Simulation summary

Formula	Space group	System	Functional	Remark	Result
Ca2Zn2S3O	Pmm2	-	WC	-	E_f -1.5 eV per atom
Ir4Rh6Ni3Pt	P1, No. 1	-	GGA-PBEsol	-	density of states N(E) averaged over approximately EF ± 0.4 eV 1.365 states/eV per atom; excess enthalpy over a mechanical mixture of C2/m Ir2Rh3Pt2 and C2/m Ir2Rh3Ni2 2.644 meV atom⁻¹
Cs2Ni3S4(110)	Fmmm, No. 69	7.6 Å thick film	PBEsol+DMFT	-	calculated bandgap energy 0.0 eV
TaCrGaC	P-6m2	neutral Ga-on-Cr antisite, 32-atom cell	HSE	doubtful	net μ_spin per cell 15.12 μB